DFT results

Task: estimate the transition-state theory on r²SCAN+rVV10 result for an isolated Ir adatom at an Zn-alloyed A-type step edge on Ir(111) (Zn in alternate edge sites) (remark: this method missed its lab check on barriers; the adatom is metastable, as it's lower once it enters or rearranges the surface; the added element's arrangement is assumed).
Answer: Γ_hop per path on the terrace at 25 °C 85000 s⁻¹, Γ_hop per path on the terrace at 100 °C 2.7e+06 s⁻¹, Γ_hop per path on the terrace at 250 °C 1.4e+08 s⁻¹ and Γ_hop per path on the terrace at 400 °C 1.3e+09 s⁻¹